## Al2O3(0001) (α phase, clean surface), O atom (in Cl2OW; bonded to W) of reacted WOCl4 (split into Cl2OW (on Al and O) and 2 × Cl (on Al)), coverage 0.73 × 10¹⁴ cm⁻²
r²SCAN on r²SCAN+rVV10 geometries results
remark: other products may be lower; less sure, as electrons probably drifted into a level that the hole pulls down
Bader charge of O (with the core hole, counting its charge): -0.50 e
adsorbate's gain of Bader electrons with the core hole (which overstates the charge transfer): 0.34

## α-cristobalite SiO2(101) with 4.9 single silanols per nm², O atom (in H2IO3Si; bonded to H and O; accepting an H bond from O, donating an H bond to O) of the adsorbed product of the step O-SiH2I* + O3 → O-SiHI(OOOH)* (earlier: SiH2I2 binds at O-H and loses I as HI), coverage 0.61 per nm²
r²SCAN on r²SCAN+rVV10 geometries results
remark: the product may have lower forms
Bader charge of O (ground state): -0.62 e
Bader charge of O (with the core hole, counting its charge): -0.38 e
adsorbate's gain of Bader electrons with the core hole (which overstates the charge transfer): 0.11

## HfB2 (space group P6/mmm), O migration by the interstitial mechanism, at the highest saddle for diffusion in three dimensions, O next to 2 B
r²SCAN results
Bader charge of O: -1.60 e
Bader volume of O: 8.2 Å³

## bixbyite In2O3 (space group Ia-3), Ti on In's site next to a vacancy of In, charge -2, on the In site with 6 O at 2.18 Å and the In site with 6 O at 2.13 to 2.23 Å
r²SCAN results
Bader charge of O (one atom 3.6 Å from the defect's centre): -1.29 e
Bader charge of O (mean over 2 atoms 3.9 Å from the defect's centre): -1.25 e
Bader charge of In (mean over 2 atoms 4.4 Å from the defect's centre): 1.93 e
Bader charge of In (one atom 5.0 Å from the defect's centre): 1.93 e

## nickel disilicide (space group Fm-3m, cubic), O bound to the Si vacancy, O with 1 Si and 2 Ni neighbors
r²SCAN results
Bader charge of O: -1.39 e
Bader volume of O: 11.9 Å³

## hydroxylated β-Ga2O3(010), with 5.8 terminal OH and 5.8 bridging OH per nm², surface O atom (bonded to 2 H; accepting an H bond from O, donating an H bond to F; 0.2 Å below the adsorbate-free surface's top heavy atom) beside reacted HF (split into F (on Ga) and H2O (with OH from the slab, with no bond to the surface)), coverage 0.73 per nm²
r²SCAN on r²SCAN+rVV10 geometries results
remark: other products may be lower
Bader charge of O (ground state): -1.35 e
Bader charge of O (with the core hole, counting its charge): -0.92 e

## monoclinic hafnium oxide, La_Hf-Si_Hf associate, in the q = -1 charge state
r²SCAN results
Bader charge of O (mean over 2 atoms 1.4 Å from the defect's centre): -1.48 e
Bader charge of O (one atom 2.4 Å from the defect's centre): -1.49 e
Bader charge of O (mean over 2 atoms 2.7 Å from the defect's centre): -1.31 e
Bader charge of O (one atom 3.0 Å from the defect's centre, the lower in value of 2 sorts there): -1.51 e
Bader charge of O (one atom 3.0 Å from the defect's centre, the higher in value of 2 sorts there): -1.30 e
Bader charge of O (one atom 3.1 Å from the defect's centre): -1.35 e

## hexagonal lanthanum oxide (space group P-3m1, trigonal), V_O-H_i associate, charge +1, on the O site with 6 La at 2.73 Å, atom: O with 4 La at 2.31 to 2.45 Å, 5.1 Å from the defect
r²SCAN results
remark: the H fills the vacancy
Bader charge of O (ground state): -1.36 e
change in the Bader charge of O (from the perfect crystal): 0.00 e

## hydroxylated MgO(111) surface with 13.1 bridging OH groups per nm², O atom (in C5H5MgO3; bonded to C and O; one of 2 alike) of the adsorbed product of the step O-Mg(C5H5)* + O3 → O-Mg(C5H5O3)* (earlier: MgCp2 binds at O-H and loses Cp as CpH), coverage 1.09 × 10¹⁴ cm⁻²
r²SCAN on r²SCAN+rVV10 geometries results
remark: the product may have lower forms
Bader charge of O (ground state): -0.55 e
range of the initial-state O 1s shifts over the like atoms (highest less lowest): 0.08 eV

## wurtzite ZnO(10-10) fluorinated to 11.9 F/nm², surface O atom (bonded to 3 Zn, and to In of the adsorbate; 1.7 Å below the adsorbate-free surface's top heavy atom) beside reacted InMe3 (split into C2H6In (on F and O) and CH3 (on Zn)), coverage 0.75 × 10¹⁴ cm⁻²
r²SCAN on r²SCAN+rVV10 geometries results
remark: the surface is metastable, as it has a lower form; other products may be lower
Bader charge of O (ground state): -1.25 e
Bader charge of O (with the core hole, counting its charge): -0.80 e

## TiN(111)/o-Hf0.5Zr0.5O2/TiN(111) heterostructure with extra O at an areal density of 5.6 nm⁻², O atom (bonded to 3 Ti at 1.99 to 2.36 Å and 1 Hf at 2.10 Å; 2.2 Å from the defect's centre; 1.2 Å outside the electrode's outer plane that the polarization points towards) at interstitial F (2.4 Å into the orthorhombic Hf0.5Zr0.5O2 from the electrode's outer plane that the polarization points towards) in a stack
r²SCAN results
remark: one small model of the interface; the oxide has a head-to-head domain wall
Bader charge of O (ground state): -1.37 e

## m-zirconia, F_O-Ga_Zr associate, O site (3 × Zr, 2.05–2.16 Å), q = 0
r²SCAN results
Bader charge of O (one atom 3.3 Å from the defect's centre, the lower in value of 2 sorts there): -1.36 e
Bader charge of O (one atom 3.3 Å from the defect's centre, the higher in value of 2 sorts there): -1.30 e
Bader charge of O (one atom 3.6 Å from the defect's centre): -1.36 e
Bader charge of O (mean over 2 atoms 3.7 Å from the defect's centre, the lower in value of 2 sorts there): -1.33 e
Bader charge of O (one atom 3.7 Å from the defect's centre, the higher in value of 2 sorts there): -1.30 e
Bader charge of Zr (one atom 3.8 Å from the defect's centre): 2.67 e

## clean (101) face of TiO2 in the anatase structure, surface O atom (bonded to 2 Ti, and to Si of the adsorbate; 0.2 Å above the adsorbate-free surface's top heavy atom) beside reacted SiHCl3 (split into Cl2HSi (on O and Ti) and Cl (on Ti)), coverage 0.86 × 10¹⁴ cm⁻²
r²SCAN on r²SCAN+rVV10 geometries results
remark: other products may be lower
Bader charge of O (ground state): -1.47 e
Bader charge of O (with the core hole, counting its charge): -0.88 e

## hafnon (hafnium silicate), La_Hf-P_Si associate, charge 0, atom: O with 1 P at 1.55 Å and 2 Hf at 2.20 to 2.30 Å, 1.5 Å from the defect
r²SCAN results
Bader charge of O (ground state): -1.48 e
change in the Bader charge of O (from the perfect crystal): 0.00 e

## clean Pt(111), O atom (bonded to C; O-C 1.14 Å; one of 3 alike) of intact adsorbed Mo(CO)6, coverage 0.94 × 10¹⁴ cm⁻²
r²SCAN on r²SCAN+rVV10 geometries results
remark: at best metastable, as a reacted form is lower
Bader charge of O (ground state): -1.11 e

## clean (111) facet of bixbyite-structured Y2O3, surface O atom (bonded to 3 Y, and to Mo of the adsorbate; 0.4 Å above the adsorbate-free surface's top heavy atom) beside reacted MoF6 (split into F5Mo (on O and Y) and F (on Y)), coverage 0.52 × 10¹⁴ cm⁻²
r²SCAN on r²SCAN+rVV10 geometries results
remark: other products may be lower
Bader charge of O (ground state): -1.07 e

## ordered Hf0.5Zr0.5O2 (space group Pc, monoclinic), C_O-Y_Hf associate, polar orthorhombic polymorph, (001) planes occupied alternately by hafnium and zirconium, defect of net charge -1 at the oxygen position 2.12 to 2.24 Å from 2 Hf and 2.15 to 2.26 Å from 2 Zr
r²SCAN results
Bader charge of O (one atom 2.3 Å from the defect's centre): -1.34 e
Bader charge of O (one atom 2.4 Å from the defect's centre): -1.34 e
Bader charge of O (one atom 2.6 Å from the defect's centre): -1.33 e
Bader charge of Hf (one atom 2.6 Å from the defect's centre): 2.50 e
Bader charge of Zr (one atom 2.6 Å from the defect's centre): 2.49 e
Bader charge of O (one atom 2.7 Å from the defect's centre): -1.19 e

## tetragonal strontium titanate, Sc_Ti-Sc_Ti associate, charge 0, atom: O with 2 Sc at 1.98 to 2.02 Å and 2 Sr at 2.47 to 2.56 Å, 2.0 Å from the defect
r²SCAN results
Bader charge of O (ground state): -1.40 e
change in the Bader charge of O (from the perfect crystal): -0.09 e

## clean W(110), O atom (in C4H10O2P; bonded to H and P, and to W of the surface) of reacted BuPO3H2 (split into C4H10O2P (on W) and OH (on W)), coverage 0.67 × 10¹⁴ cm⁻²
r²SCAN on r²SCAN+rVV10 geometries results
remark: other products may be lower
Bader charge of O (ground state): -1.45 e
Bader charge of O (with the core hole, counting its charge): -0.95 e
adsorbate's gain of Bader electrons with the core hole (which overstates the charge transfer): 0.60

## β-Si3N4(0001) with 6.0 Si-H and 6.0 NH per nm², O atom (in HO2; bonded to O, and to Si of the surface) of reacted O2 (turned into HO2 (with H from the slab, on Si)), coverage 0.67 × 10¹⁴ cm⁻²
r²SCAN on r²SCAN+rVV10 geometries results
remark: other products may be lower
Bader charge of O (ground state): -0.86 e

## bare TiN(111), ending in Ti, O atom (bonded to 3 Ti of the surface; one of 4 alike) of reacted RuO4 (split into Ru (on Ti) and 4 × O (on Ti)), coverage 1.08 × 10¹⁴ cm⁻²
r²SCAN on r²SCAN+rVV10 geometries results
remark: other products may be lower
Bader charge of O (ground state): -1.22 e
Bader charge of O (with the core hole, counting its charge): -0.81 e
adsorbate's gain of Bader electrons with the core hole (which overstates the charge transfer): 0.63
range of the initial-state O 1s shifts over the like atoms (highest less lowest): 0.10 eV

## clean Rh(111), O atom (in C5H7O2; bonded to C, and to Rh of the surface) of the adsorbed product of the step Cu(acac)2 → Cu(acac)* + acac*, coverage 1.01 × 10¹⁴ cm⁻²
r²SCAN on r²SCAN+rVV10 geometries results
remark: the product may have lower forms
Bader charge of O (ground state): -1.10 e
Bader charge of O (with the core hole, counting its charge): -0.71 e
adsorbate's gain of Bader electrons with the core hole (which overstates the charge transfer): 0.76

## monoclinic HfO2(001) slab contacted on both sides by TiN(111), O atom (bonded to 3 Hf at 2.02 to 2.20 Å; 2.4 Å from the defect's centre; 3.2 Å into the monoclinic HfO2(001) from the electrode's outer plane) at an O vacancy (0.9 Å outside the electrode's outer plane) in a stack
r²SCAN results
remark: one small model of the interface
Bader charge of O (ground state): -1.35 e
gain of electrons on the atom with a core hole (in the bands within about 1 eV of the Fermi level): 0.00

## H/Si(100)-(2×1) (1 ML, one H per dimer atom), O atom (bonded to 2 Si of the surface) of reacted MoOCl4 (split into Cl4Mo (on H) and O (on Si)), coverage 0.85 × 10¹⁴ cm⁻²
r²SCAN on r²SCAN+rVV10 geometries results
remark: other products may be lower
Bader charge of O (ground state): -1.63 e
Bader charge of O (with the core hole, counting its charge): -0.95 e
adsorbate's gain of Bader electrons with the core hole (which overstates the charge transfer): 0.23

## clean Co(0001), O atom (bonded to C, and to 2 Co of the surface) of intact adsorbed EtCOOH, coverage 1.19 × 10¹⁴ cm⁻²
r²SCAN on r²SCAN+rVV10 geometries results
Bader charge of O (ground state): -1.25 e
Bader charge of O (with the core hole, counting its charge): -0.79 e
adsorbate's gain of Bader electrons with the core hole (which overstates the charge transfer): 0.75

## bare In0.5Ga0.5As(110), O atom (bonded to As and Ga of the surface) of adsorbed atomic O, coverage 0.69 per nm²
r²SCAN on r²SCAN+rVV10 geometries results
remark: the alloy is an ordered stand-in; a bond of the surface opens
Bader charge of O (ground state): -1.18 e
Bader charge of O (with the core hole, counting its charge): -0.75 e
adsorbate's gain of Bader electrons with the core hole (which overstates the charge transfer): 0.57

## bare Ni(111), O atom (in C5MoO5; bonded to C; one of 2 alike) of reacted Mo(CO)6 (split into C5MoO5 (on Ni) and CO (on Ni)), coverage 1.20 per nm²
r²SCAN on r²SCAN+rVV10 geometries results
remark: other products may be lower
Bader charge of O (ground state): -1.11 e

## tantalum nitride (space group P-6m2, hexagonal), brittle cleavage on a (10-10) plane containing an interstitial oxygen layer, WC-type structure, 2.95 O per nm² or 1 per 4 primitive cells of the plane, neutral cell, cut between atomic planes 1.70 Å apart, with N outermost on one side and Ta on the other, with O in the crystal before cleaving
r²SCAN results
remark: r2SCAN probably overstates the clean faces' magnetism
Bader charge of O: -1.16 e
shortest O-Ta distance: 1.863 Å
expansion normal to the sheet: 0.20 Å

## rhombohedral lanthanum aluminate, Hf_Al-N_O associate, in the q = +2 charge state
r²SCAN results
Bader charge of O (one atom 2.2 Å from the defect's centre): -1.44 e
Bader charge of O (mean over 2 atoms 2.3 Å from the defect's centre): -1.45 e
Bader charge of O (one atom 2.4 Å from the defect's centre): -1.45 e
Bader charge of O (one atom 2.5 Å from the defect's centre): -1.03 e
Bader charge of La (mean over 2 atoms 2.8 Å from the defect's centre): 2.12 e
Bader charge of Al (one atom 2.8 Å from the defect's centre): 2.50 e

## cuprous oxide (space group Pn-3m, cubic), Cl_O-Na_Cu associate, in the q = +1 charge state
r²SCAN results
Bader charge of O (one atom 2.4 Å from the defect's centre): -1.12 e
Bader charge of Cu (one atom 2.7 Å from the defect's centre): 0.49 e
Bader charge of Cu (one atom 2.9 Å from the defect's centre): 0.51 e
Bader charge of O (one atom 2.9 Å from the defect's centre): -1.13 e
Bader charge of Cu (mean over 2 atoms 3.1 Å from the defect's centre): 0.53 e
Bader charge of O (one atom 3.2 Å from the defect's centre): -1.13 e

## zircon (ZrSiO4), V_O-H_i associate, in the q = -1 charge state
r²SCAN results
remark: the vacancy's electrons may be shared out unevenly
Bader charge of O (one atom 2.7 Å from the defect's centre): -1.49 e
Bader charge of O (mean over 2 atoms 2.8 Å from the defect's centre): -1.48 e
Bader charge of O (one atom 3.0 Å from the defect's centre): -1.49 e
Bader charge of O (one atom 3.1 Å from the defect's centre): -1.50 e
Bader charge of Si (one atom 3.2 Å from the defect's centre): 3.18 e
Bader charge of O (mean over 3 atoms 3.3 Å from the defect's centre): -1.48 e

## α-tin monoxide (space group P4/nmm, tetragonal), F_O-In_Sn associate, charge 0, atom: O with 3 Sn at 2.16 to 2.23 Å, 1 In at 2.41 Å and 1 F at 2.70 Å, 2.4 Å from the defect
r²SCAN results
Bader charge of O (ground state): -1.30 e
change in the Bader charge of O (from the perfect crystal): 0.02 e